Simulation summary

abstraction reaction TiCl3 + H → TiCl2 + HCl in the gas phase | ωB97X-D3(BJ) | bond length r(Ti–Cl) (reactant 1, reacting bond): 2.19 Å | MBO(Ti–Cl) for the reacting bond in the first reactant: 1.11 | Hirshfeld charge of Ti in the first reactant: 0.49 e
tin solute at the Σ7 CSL symmetric tilt boundary (321)[-111] in fcc gold, areal solute density 1/0.95 nm⁻² | DFT (PBEsol) (remark: only its sign in r2SCAN was checked against measurements) | Rice-Wang change in work of separation per solute atom, solute at its most stable site on either fracture surface (negative if embrittling): -0.60 eV
bare TiN (100) substrate, C atom (bonded to 3 H and Si; one of 3 alike) of intact adsorbed SiMe3(OMe), at a coverage of 0.86/nm² | PBEsol ΔSCF on r2SCAN+rVV10 geometries (remark: not checked against measurements; the hole is probably overscreened in this small cell) | core-level C 1s binding-energy shift (relative to C bonded to 3 H and Si in gaseous SiMe3(OMe), after adding the adsorbate-free surface's work function): -1.39 eV
amorphous InGaZnO4 with 6.9 OH per nm², C atom (bonded to 3 H and Al; C-Al 2.00 Å; one of 2 alike) of intact adsorbed AlMe3, coverage 0.86 per nm² | HSE06 ΔSCF on r2SCAN+rVV10 geometries (remark: not checked against measurements; one small patch, and a learned potential made the glass; the surface is metastable, as it has a lower form; at best metastable, as a reacted form is lower) | C 1s XPS chemical shift vs. gas-phase Al(CH3)3 (its C bonded to 3 H and Al): -1.56 eV
the reaction CH2OH* → CH2* + OH* on Si-terminated tetragonal MoSi2(112) | optB88-vdW//rev-vdW-DF2 (remark: the same calculation in rev-vdW-DF2 missed its lab check) | ETS − EIS, with the adsorbed reactant as initial state: 0.88 eV
gallium zinc oxide (amorphous, 2 Ga per 1 Zn), O atom (neighbours Ga at 1.84 Å (which has 3 O), Ga at 1.86 Å (4 O), Zn at 1.97 Å (4 O); 2.79 Å from the defect) at an O vacancy (charge +1; the missing O was bonded to 2 Ga and 1 Zn; nearest metals Ga at 1.6 Å, Zn at 2.0 Å, Ga at 2.5 Å, Zn at 2.9 Å and Ga at 3.1 Å) | HSE06 on r2SCAN geometries (remark: not checked against measurements; a learned potential made the glass; this form is never the stable one in HSE06) | A_iso(¹⁷O): -60.1 MHz | principal ¹⁷O HFCC (smallest in magnitude): -50.7 MHz | intermediate-magnitude ¹⁷O A-tensor principal component: -51.5 MHz | ¹⁷O hyperfine tensor eigenvalue of greatest magnitude: -78.2 MHz
adsorbate-free (100) surface of Si0.5Ge0.5 with p(2×2)-ordered tilted dimers, surface Si atom (bonded to 3 Ge, and to Cl of the adsorbate; 0.5 Å below the adsorbate-free surface's top heavy atom) beside reacted SiHCl3 (split into Cl2HSi (on Ge) and Cl (on Si)), at a coverage of 0.82/nm² | HSE06 ΔSCF on r2SCAN+rVV10 geometries (remark: its lab check passed, but had no case like this; one random arrangement of the alloy; other products may be lower) | silicon 2p3/2 ionisation energy referred to the adsorbate-free surface's vacuum level after calibration against a single measured line: 105.08 eV | XPS chemical shift of Si 2p3/2 from the substrate component: 0.85 eV
the gas-phase dissociative ionization e⁻ + BBrI → BI + Br⁺ + 2 e⁻ | CCSD(T)//ωB97X-D3(BJ) (remark: not checked against measurements) | thermochemical reaction threshold ΔE(0 K): 14.46 eV
η2-AlCu in C2/m | DFT (r2SCAN) (remark: not checked against measurements) | Al s-orbital share of the PDOS at EF: 10 % | Al p contribution to the projected density of states at the Fermi level: 57 % | Al-d fraction of the projected DOS at the Fermi energy: 1 % | Cu s-orbital share of the PDOS at EF: 5 % | Cu p contribution to the projected density of states at the Fermi level: 9 % | Cu-d fraction of the projected DOS at the Fermi energy: 18 %
dissociation of adsorbed CH2CHCH2 into adsorbed CH2CCH2 and H on Ir(211) | RPBE//rev-vdW-DF2 | ETS − EIS, with the adsorbed reactant as initial state: 0.81 eV
tBuNH2 adsorbed on Ru(0001), with a quarter layer of O in hcp hollows (2×2), molecular adsorption, coverage 0.99 nm⁻² | r2SCAN+rVV10 (remark: not checked against measurements) | E_ads (negative for stable adsorption): -1.77 eV
gas-phase dissociative ionization e⁻ + Ti(OiPr) → Ti + OiPr⁺ (rearranged) + 2 e⁻ | r2SCAN-D4//ωB97X-D3(BJ) (remark: not checked against measurements; a ground state's spin is unsure) | thermochemical reaction threshold ΔE(0 K): 10.31 eV